Formula; Symmetry; System; Functional; Remark; Ionization energy [eV]
ordered Ga₀.₂Al₀.₈Sb(100) surface; I4̄m2; t_film = 8.7 Å; DFT-PBEsol; -; 4.82
TiSn₄S₉Se; Cm; two-dimensional (2D) nanosheet, 1 monolayer; DFT (LDA); -; 6.16
ordered In₀.₆Ga₀.₄As₀.₄Sb₀.₆(112̄0) surface; R3m; t_film = 6.6 Å; DFT (r2SCAN); -; 4.94
ZnMoO₄; C2/c; two-dimensional (2D) nanosheet, 2 ML; vdW-DF2; -; 8.14
InSbO₃; R3̄; two-dimensional (2D) nanosheet, 1 monolayer; PBEsol+D3; -; 5.39
B₃P₂As(112̄0) surface; P3m1; t_film = 9.8 Å; SCAN; -; 5.64
RbAgS₃; -; thin (001)-oriented layer, about 10 Å thick, orientation given in the ordered crystal's axes, with selenium in place of the outermost sulfur; vdW-DF2; -; 5.05
RbAlO2; I-42d; (110) surface, 4.0 Å film; HSE12s; -; 5.62
Lu₂ZrO₅(010) surface; Cmcm; t_film = 10.9 Å; DFT-PBEsol; -; 6.34
Ac2S2Te; P-3m1; (11-20) surface, 7.3 Å film; HISS; -; 4.69
CsZnBr₃(001) surface; C2/m; t_film = 5.8 Å; hybrid DFT (HSE06); -; 7.34
BiGaSe₃(010) surface; P2₁/m; t_film = 7.8 Å; DFT (LDA); doubtful: the cells may differ in a second way, such as a distortion that only some of them made, so their differences needn't come from the stated change; 5.48
thortveitite-type Ca₂As₂O₇(110) surface; -; t_film = 16.6 Å; hybrid DFT (HSE06); doubtful: the cells may differ in a second way, such as a distortion that only some of them made, so their differences needn't come from the stated change; 7.77
CuAl₂Se₃I(010) surface; Cm; t_film = 3.9 Å; rev-vdW-DF2; -; 5.44
AgH₃NBr(010) surface; P2₁/m; t_film = 5.9 Å; HISS; -; 6.35
TlInF₃(110) surface; C2/m; t_film = 4.2 Å; vdW-DF3-opt1; -; 6.61
pyrite-type RuS₂(110) surface; Pa3̄; t_film = 7.9 Å; HSE06@PBE; -; 5.26
ordered MoS₀.₅SeTe₀.₅; -; Te-site Sb in a sheet, 25% Sb substitution; hybrid DFT (HSE06); doubtful; 5.63
AgIn₂SbTe₂(010) surface; Cmc2₁; t_film = 11.8 Å; r2SCAN+D4; -; 4.94
monoclinic wolframite-type CuWO₄(001) surface; -; t_film = 5.0 Å; DFT-PBEsol; not the ground state; 7.16
Pb₃TeO₄I₂(010) surface; Amm2; t_film = 5.7 Å; r2SCAN+rVV10; -; 6.51
K₂Po(111) surface; Fm3̄m; t_film = 9.6 Å; r2SCAN+D4; -; 3.63
RbLiCdS₂(010) surface; C2/m; t_film = 8.4 Å; DFT-PBEsol; -; 4.64
YFeF₆(100) surface; C2/m; t_film = 7.9 Å; hybrid DFT (HSE06); -; 10.43
La₃CuO₆; -; thin (110)-oriented layer, film thickness ~10 Å, plane indexed on the ordered lattice; DFT-PBEsol; -; 5.20
ordered Ba₀.₅Sr₀.₅ZnSn(112̄0) surface; P3̄m1; t_film = 4.6 Å; DFT-PBEsol; -; 3.12
NaAcTe₂(112̄0) surface; R3̄m; t_film = 4.7 Å; hybrid DFT (HSE06); -; 5.45
ordered In₀.₂₅Ga₀.₇₅Se; -; two-dimensional (2D) nanosheet; DFT (LDA); doubtful; 5.84
BiAlO₃; -; thin (001)-oriented layer, film thickness ~10 Å, plane indexed on the ordered lattice; DFT-PBEsol; -; 5.84
SrV₃O₈(110) surface; C2/m; t_film = 4.7 Å; HISS; -; 8.95
SrCuNiF₆(100) surface; C2; t_film = 8.1 Å; DFT (r2SCAN); -; 6.65
CuSn₂GaO₄(100) surface; C2/m; t_film = 16.9 Å; mBEEF; -; 4.78